formula  symmetry  theory  density [g/cm^3]  crystal binding energy relative to isolated atoms [eV atom⁻¹]
NaAg2CuF6  Fm-3m  r2SCAN meta-GGA  5.40  3.34